Computed values

product complex of the gas-phase ligand exchange Cu(dmap)2 + AlH(CH3)2 → CuH(dmap) + Al(dmap)(CH3)2, doublet; dmap: 1-dimethylamino-2-propoxide | ωB97X-D3(BJ) | d(Al–O) for the bond formed by the reaction: 1.85 Å | Mayer bond index of the Al-O bond that the reaction creates: 0.85
product complex of the gas-phase ligand exchange Ru(acac)2(CO)2 + AlCl3 → Ru(acac)Cl(CO)2 + Al(acac)Cl2, singlet; acac: acetylacetonate | ωB97X-D3(BJ) | d(Al–O) for the bond formed by the reaction: 1.84 Å | Mayer bond index of the Al-O bond that the reaction creates: 1.48
TS2 of the aqueous AlCl2(H2O)-OAl(OH)2(H2O) + HF + H3O⁺ reaction (Al–O cleavage, cluster model of Al2O3), 3 further explicit waters, etchant at 1 mol/L, its parts already together, a path on which the metal first binds the new group; at this point: Al-O breaks | B3LYP-D4/C-PCM | Al–O(leaving group) distance: 2.910 Å | magnitude of the imaginary vibrational frequency: 54 cm^-1
protonolysis channel of the gas-phase AlF3 + CH3C(O)OH reaction leading to Al(CH3C(O)O)F2 + HF | ωB97X-D3(BJ) | Al-O distance (new bond, first product): 1.87 Å | MBO of the newly formed Al–O bond in product 1: 1.35 | Hirshfeld atomic charge of aluminum in product 1: 0.69 e | r(H–F) for the bond formed in the second product: 0.93 Å | H–F Mayer bond order in the second product (new bond): 0.97